Simulation summary

HSE06 + a hydrogenic model with r2SCAN's band mass gives a Si-on-Al substitution (Si_Al) in CuAu-ordered Ga0.5Al0.5As (ordered phase of the alloy) (remark: not converged with the cell's size; this method missed its lab check) a charge-state transition level (+1/0) referenced to the VBM of 1.83 eV and a donor ionization energy (+1/0) of 0.02 eV. HSEsol gives a Si vacancy (V_Si) in zircon-type HfSiO4 (most stable geometry for each charge state) (remark: a doubtful state; not checked against measurements) a charge-state transition level (-1/-4) referenced to the VBM of 3.11 eV, a d(ET − EV)/dp, -1/-4 level of 6 meV/GPa and a pressure derivative of the (-1/-4) level depth below the conduction-band minimum of 17 meV/GPa. r2SCAN with HSE06 band edges gives C at an interstitial site (C_i) in CaF2 (#225) (remark: a lower state may be missing; the host's gap may be too narrow) a charge-state transition level (-1/-2) referenced to the VBM of 7.25 eV and a charge-state transition level (-1/-2) under the CBM of 2.20 eV. r²SCAN predicts that Co on Si's site in zinc-blende SiGe (F-43m) (an ordered alloy, net spin 2 μB at charge -1 and 3 μB at charge -2) (remark: this method missed its lab check) has a charge-state transition level (-1/-2) referenced to the VBM of 0.58 eV and a charge-state transition level (-1/-2) under the CBM of 0.19 eV. r2SCAN+rVV10 with HSE06 band edges + a hydrogenic model with r2SCAN's band mass predicts that As on O's site in α-SnO (P4/nmm) (remark: an unsure finite-size correction; this method missed its lab check) has an acceptor ionization energy (0/-1) of 0.11 eV and a charge-state transition level (0/-1) under the CBM of 0.16 eV. HSE predicts that Ru at an interstitial site (Ru_i) in ordered Ge0.25Si0.75 (#115) (ordered phase of the alloy) (remark: a lower state may be missing; less sure for a partly filled d or f shell; this method missed its lab check) has a charge-state transition level (+1/0) referenced to the VBM of 0.14 eV and a donor ionization energy (+1/0) of 0.79 eV. DD-RSH-CAM gives P at an interstitial site (P_i) in B4C (#8) (remark: a lower state may be missing; this method missed its lab check) a charge-state transition level (+3/+2) referenced to the VBM of 0.79 eV, a charge-state transition level (+3/+2) under the CBM of 3.23 eV, an acceptor ionization energy (0/-1) of 2.04 eV, a charge-state transition level (0/-1) under the CBM of 1.97 eV, a charge-state transition level (-1/-3) referenced to the VBM of 3.57 eV and a charge-state transition level (-1/-3) under the CBM of 0.44 eV. r²SCAN gives the Cl-vacancy pair (Cl_O–V_Zr) in monoclinic ZrO2 (most stable geometry for each charge state) (remark: its two charges lie on unlike sites or axes; not checked against measurements) a charge-state transition level (-1/-3) referenced to the VBM of 1.24 eV, a d(ET − EV)/dp, -1/-3 level of 28 meV/GPa and a pressure derivative of the (-1/-3) level depth below the conduction-band minimum of -27 meV/GPa. r2SCAN+rVV10 with HSE06 band edges gives Sr on W's site in 2H-WSe2 (P63/mmc) (remark: not converged with the cell's size) an acceptor ionization energy (0/-1) of 0.30 eV, a charge-state transition level (0/-1) under the CBM of 1.20 eV, a charge-state transition level (-1/-2) referenced to the VBM of 1.04 eV and a charge-state transition level (-1/-2) under the CBM of 0.46 eV. rev-vdW-DF2 predicts that Sb substituting for Te in free-standing monolayer 2H-MoTe2 (remark: such values missed their lab check) has a charge-state transition level (+1/0) referenced to the VBM of -0.20 eV, a donor ionization energy (+1/0) of 1.31 eV, a vacuum-aligned ε(+1/0) of -5.28 eV, an acceptor ionization energy (0/-1) of 0.37 eV, a charge-state transition level (0/-1) under the CBM of 0.74 eV and a vacuum-aligned ε(0/-1) of -4.71 eV. r2SCAN+rVV10 on r2SCAN geometries predicts that an interstitial metal atom, Ga, in organosilicate low-k dielectric (SiCOH) with [CH3]/[Si] = 2/3 (mean of per-cell minimum-energy sites) (remark: not checked against measurements; the glass is a bond-switching model; inside a band) has a charge-state transition level (+2/+1) referenced to the VBM of -0.29 eV. r²SCAN gives a Cd-on-Si substitution (Cd_Si) in beta-Si3N4 (most stable geometry for each charge state) (remark: not checked against measurements) a charge-state transition level (-1/-2) referenced to the VBM of 0.96 eV, a d(ET − EV)/dp, -1/-2 level of 3 meV/GPa and a pressure derivative of the (-1/-2) level depth below the conduction-band minimum of 11 meV/GPa. HSE predicts that a Ga-on-Y substitution (Ga_Y) in Y3Al5O12 garnet (remark: the carriers may be the host's own; a charge may not be stable; the host's gap may be too narrow) has a charge-state transition level (+2/+1) referenced to the VBM of 0.56 eV and a charge-state transition level (+2/+1) under the CBM of 5.73 eV. HISS gives a Cr-on-Ga substitution (Cr_Ga) in monoclinic Ga2O3 (on Ga bonded to 4 O at 1.84 Å on average, magnetization 0 μB per cell at charge +3 and 1 μB per cell at charge +2) (remark: this method missed its lab check) a charge-state transition level (+3/+2) referenced to the VBM of 0.50 eV and a charge-state transition level (+3/+2) under the CBM of 4.89 eV. dielectric-dependent range-separated hybrid r2SCAN gives substitutional Zn on the Sn site in a freestanding puckered SnS monolayer (remark: depends on the cell's size; the defect holds the carrier little better than the perfect sheet does; one charge is never the lowest in HSE06 (negative U); such values missed their lab check) a charge-state transition level (+1/0) referenced to the VBM of 0.28 eV, a donor ionization energy (+1/0) of 2.80 eV and a vacuum-aligned ε(+1/0) of -5.39 eV. r2SCAN with HSE06 band edges + a hydrogenic model with r2SCAN's band mass gives La on Ba's site in tetragonal BaTiO3 (P4mm) (remark: the perfect host is probably unstable at 0 K; less sure for a partly filled d or f shell; the host's gap is unsure; this method missed its lab check) a charge-state transition level (+1/0) referenced to the VBM of 3.31 eV and a donor ionization energy (+1/0) of 0.00 eV.